Simulation summary

| compound | space group | theory | remark | magnetic moment [μ_B/atom] |
|---|---|---|---|---|
| WTi₃O | P4/mmm, #123 | r²SCAN | the magnetic order is undecided | 0.00 |
| W₁₅Te₆Se₁₄S₁₀ | P6̄, #174 | HSE06+D3 | - | 0.00 |
| ScTa2CN2 | R-3m | revTPSS | - | 0.00 |
| AlSr₂SiO₆ | Fm3̄m, #225 | r²SCAN | - | 0.00 |